{"compound": "NH on Ir(100)", "method": "rev-vdW-DF2", "nearest surface Ir distance from adsorbate N [Å]": 2.18, "internal N-H bond length of the adsorbate [Å]": 1.03}